{"compound": "CdI2-type Te2Zr", "system": "Cu dopant on a Zr site (CuZr), on 1 of 9 sublattice sites", "method": "HSE", "density of states within about 0.4 eV of the Fermi level [states/eV per atom]": 0.260}
{"compound": "MoO2Cl2", "system": "sheet", "method": "r²SCAN", "ionization energy [eV]": 8.46}
{"compound": "O4SnSr2", "space_group": "P42/ncm", "system": "S dopant on an O site (SO) (site 2 of 3), on 1 of 16 sublattice sites", "method": "HSE", "remark": "doubtful: it includes the strain energy of another functional's geometry", "substitution energy [eV]": 3.67}
{"compound": "AlMgRu4Sc2", "space_group": "P4/mmm", "system": "neutral Mg-site vacancy (VMg), 32-atom supercell, elemental reference states", "method": "GGA-PBEsol", "defect formation energy [eV]": 3.32}